rutile stannic oxide, S-for-O substitution, charge +1, spin 1/2, about C2v symmetry, nucleus: Sn with 6 O at 2.06 to 2.10 Å, 3.75 Å from the atom with the most spin, mean of 2 alike
functional: PBEsol on HSE06 geometries
remark: this charge is never the stable one; the isotropic part lacks core polarization
isotropic ¹¹⁹Sn hyperfine coupling constant A_iso: 23.2 MHz
axial component b of the tin-119 hyperfine tensor (A∥ = A_iso + 2b): -0.22 MHz